With r²SCAN+rVV10, we obtain for the etch step (*O)Si(OH)3 + H2O(g) + H2O(g) → *OH + H2O(g) + Si(OH)4(g) (H2O breaking the last Si-O back bond, with a second H2O as the proton's relay; once the site has reacted with 2 H2O) on amorphous Si2N2O with 1.7 × 10¹⁴ NH2/cm², 3.4 × 10¹⁴ OH/cm² and 3.4 × 10¹⁴ NH/cm² (at the Si that starts bonded to O at 1.62, O at 1.63, O at 1.63 and O at 1.68 Å, whose 1.68 Å bond breaks, 1.18 nm² cell) (remark: its edge-sharing tetrahedra may be unusually reactive; one patch of a glass that a learned potential made; one site of one small amorphous model; the surface is metastable, as it has a lower form) a zero-point contribution to ΔE_rxn from separated reactants to separated products of -0.03 eV.